DFT results

compound; symmetry; system; method; remark; result
rhombohedral Ba₂PrSbO₆; R-3; -; PBEsol+SOC; doubtful; "largest atomic spin magnetic moment 1.763 Bohr magnetons; largest single-atom μ_orb (magnitude) 1.529 Bohr magnetons"
YB4; P4/mbm; Ca substituting for Y, 1 in 8; PBEsol; -; ΔE_sub 1.07 eV
In2F3; C2/m; (010) surface, 8.6 Å film; AM05; -; γ_surf 0.27 J/m²
hexagonal YNi₆Ge₆; P6/mmm; (10-11) surface plane, thickness t = 11.5 Å; HISS; -; workfunction 4.88 eV
MgHfIr2; Fm-3m; (110) surface, 8.9 Å film; MS1; doubtful; D(E) averaged from about 0.2 eV below to about 0.2 eV above E_F 0.423 states/eV per atom
SnSeO5; C2/c; -; HSE06; -; calculated electronic band gap 3.79 eV
monoclinic PtSSe; C2/m; sheet, 1-layer slab; r2SCAN; doubtful: it includes the strain energy of another functional's geometry; ΔH_f -0.44 eV/atom
tetragonal SrMgPdGe₂; I-4m2; In-for-Pd substitution, 1 out of 5; HSE12; -; D(E) averaged from about 0.4 eV below to about 0.4 eV above E_F 0.206 states/eV per atom
tetragonal PtPd₃Ni₄; I4/mmm; (100) surface plane, thickness t = 9.4 Å; r2SCAN; -; net spin moment 0.65 μ_B/atom
triclinic ordered Sn₀.₅Ge₀.₄₃₇₅Si₀.₀₆₂₅; P1; Al-for-Ge substitution (site 6 of 7), 1 out of 14; r2SCAN; -; ΔE_sub -0.27 eV
Hf3RhCo2; Cmmm; -; PBEsol+DMFT; -; "largest long-lived d-shell local moment in the paramagnetic state 0.521 Bohr magnetons; largest instantaneous d-shell magnetic moment 1.495 Bohr magnetons; quasiparticle mass enhancement 1.597"
cubic SrLaAuGe; F-43m; (110) surface plane, thickness t = 10.6 Å; WC; doubtful; workfunction 2.34 eV
TiMoC; R3m; Ta substituting for Mo (site 2 of 2), 1 in 8; LDA; doubtful: it includes the strain energy of another functional's geometry; ΔE_sub -0.26 eV
CuMoO4-III; P-1; (010) surface, 4.8 Å film; PBEsol; "not the ground state; doubtful: two programs disagree under PBEsol"; largest atomic spin magnetic moment 0.000 Bohr magnetons
orthorhombic SrAg₃Al₂; Cmcm; neutral N in an interstitial position, 24 atoms per supercell; r2SCAN+SOC; -; D(E) averaged from about 0.4 eV below to about 0.4 eV above E_F 0.324 states/eV per atom
Li2SO4; Cmcm; neutral O vacancy (2-fold site), 42-atom cell; HSE06; -; maximum host-atom displacement 0.624 angstrom
tetragonal ordered Ga₀.₂Al₀.₈N; I-4; (100) surface plane, thickness t = 3.5 Å; rSCAN; -; ionization potential 5.75 eV
TiSn3S5Se3; P1; neutral Se vacancy (site 1 of 3), 24-atom cell; r2SCAN+D3(BJ); doubtful: the average over energy may be far from the value at the Fermi level itself, and can even change the other way; D(E) averaged from about 0.4 eV below to about 0.4 eV above E_F 0.107 states/eV per atom
tetragonal Hf₂Nb₂In; I4/mmm; Mg-for-In substitution, 1 out of 5; PBEsol; -; D(E) averaged from about 0.4 eV below to about 0.4 eV above E_F 0.878 states/eV per atom
monoclinic MgCdZn₄O₆; C2/m; -; PBEsol; -; volume 10.3 Å³/atom
cubic Ti₃Ru; Fm-3m; Ta-for-Ti substitution (next to 4 Ru and 4 Ti), 1 out of 24; r2SCAN; -; "D(E) averaged from about 0.4 eV below to about 0.4 eV above E_F 0.826 states/eV per atom; spin polarization around the Fermi energy -3.46 %; cell spin magnetic moment 22.71 Bohr magnetons; largest atomic spin magnetic moment 1.379 Bohr magnetons"
orthorhombic Mg₃La₄; Cmmm; neutral vacant Mg site (site 1 of 2), 28-atom supercell, Mg-rich conditions; rMS-RPBEl; doubtful: it includes the strain energy of another functional's geometry; formation energy 0.83 eV
tetragonal Ti₄CoPd; P4/mmm; (101) surface plane, thickness t = 11.4 Å; WC; -; "D(E) averaged from about 0.2 eV below to about 0.2 eV above E_F 1.013 states/eV per atom; largest atomic spin magnetic moment 0.100 Bohr magnetons"
Ga6AlP6As; R3m; In substituting for Ga (site 3 of 6), 1 in 18; r2SCAN; -; ΔE_sub 0.40 eV